Crystal & Symmetry & System & Functional & Result \\
\hline
rhombohedral Cd₅S₄Te & R3m, rhombohedral & - & PBE & V/N 28.3 Å³/atom \\
monoclinic Cd₄P₆ICl & C2, monoclinic & (010) biaxial strain, ε∥ = +1.6%, ε⊥ = 0 & r2SCAN & orientationally averaged effective hole mass (harmonic average) 0.557 mₑ; strain energy Es 3.522 meV per atom; mean in-plane stress σ∥ (positive = tensile) 1.686 GPa \\
rhombohedral Ge₃Si₃N₈ & R3, rhombohedral & -3.6% biaxial strain parallel to (0001) & HSE06@PBE & theoretical minimum direct band gap 4.790 eV \\
orthorhombic AgCuAu₂Sn₂ & Cmcm, orthorhombic & +2.4% biaxial strain parallel to (001) & PBE & a 13.87 Å; b-axis length 6.079 Å; unit cell dimension c 5.785 Å; D_calc 10.93 g/cm³; average nearest-neighbor distance 2.773 Å; min. Sn–1NN distance 2.814 Å \\